With RPBE//rev-vdW-DF2, we obtain for the reaction Ir(CH2CHCHCH2)(Cp)* → Ir(Cp)* + CH2CHCHCH2* on Ir(100) (remark: the path may rise further; only an estimate, as no saddle converged) an energy of the transition state relative to the gas-phase reactant of 1.94 eV.
With optB88-vdW//rev-vdW-DF2, we obtain for the reaction Ru(Me-amd)2(CO)2* → Ru(Me-amd)2(CO)* + CO* on Ru(0001) precovered with 4.4 C2H5 per nm² (1.59 nm² cell, Me-amd: N,N'-dimethylacetamidinate) (remark: the same calculation in rev-vdW-DF2 missed its lab check on clean surfaces' barriers; the barrier may be too high, as the path starts above the reactants' lowest state; the layer rearranges into a higher form than its reference, and a lower one may exist; the search may have missed a lower arrangement of the layer) an energy of the transition state relative to the gas-phase reactant of -1.68 eV.